Computed values

According to r²SCAN on HSE06 geometries, the complex formed by a missing O atom and a missing Y atom in bixbyite Y2O3 (charge -2, spin 1/2, on the Y site with 6 O at a mean 2.28 Å, about C1 symmetry, nucleus: Y with 5 O at 2.20 to 2.35 Å, with the most spin) (remark: hardly checked against measurements for such a metal; the orbital term is left out, and may be large; the isotropic part lacks core polarization) has an isotropic HFCC of ⁸⁹Y of -103 MHz and an anisotropic ⁸⁹Y hyperfine parameter b (A∥ = a + 2b) of -5.95 MHz.